| formula | symmetry | method | remark | result |
|---|---|---|---|---|
| MgZn2O3 | I-4m2 | DFT-PBEsol | without LO-TO splitting | highest Γ-point phonon frequency 579 cm-1 |
| D022 TaAl₃ | - | DFT-PBE | - | near-Fermi-level density of states (DOS, window half-width ≈ 0.2 eV) 0.155 states/eV per atom; mean Fermi velocity ⟨vF⟩ 3.495 10⁵ m/s |